First-principles data

amorphous Ge37In5Te58 / r2SCAN with HSE06's shift (remark: a learned potential made the glass; this method failed a lab check: Tauc gap, between like materials) / calculated Tauc gap: 0.366 eV
a-H46N14O10Si30 (ρ = 1.978 g/cm³) / r2SCAN+rVV10 (remark: a learned potential made the glass) / pressure: 3.6 GPa
a-As12Ge32Se28Te28 / r2SCAN+rVV10 (remark: a learned potential made the glass) / density: 4.87 g/cm³
a-B51C14N35 (ρ = 2.341 g/cm³) / r2SCAN+rVV10 (remark: a learned potential made the glass) / electronic dielectric constant: 5.76 / static dielectric constant: 8.56